Simulation summary

formula	space group	functional	reflectance (450 nm) [%]	reflectance (550 nm) [%]	reflectance (633 nm) [%]	reflectance (650 nm) [%]
monoclinic Zn$_{3}$Cu$_{4}$Sc$_{2}$	C2/m	r2SCAN meta-GGA	38	52	63	65
tetragonal CuTiGe$_{2}$	P4/nmm	r2SCAN meta-GGA	52	58	55	55
orthorhombic Ga$_{2}$AgMgBa	Imm2	r2SCAN meta-GGA	55	62	55	52
tetragonal Au$_{4}$MnZr	P4/mmm	r2SCAN meta-GGA	48	47	48	48